Calculated properties

According to r2SCAN+rVV10, a surface O atom (bonded to Si, and to Hf of the adsorbate; 0.3 Å below the adsorbate-free surface's top heavy atom) beside the adsorbed product of the step O-Hf(NEtMe)3* + H → O-Hf(NEtMe)2* + HNEtMe (earlier: Hf(NEtMe)4 binds at O-H and loses NEtMe as HNEtMe) on α-cristobalite SiO2(101) with 4.9 single silanols per nm² (coverage 0.61 per nm²) (remark: the product may have lower forms) has a d_O-Si of 1.59 Å and an O–Hf bond length to the adsorbate of 1.99 Å.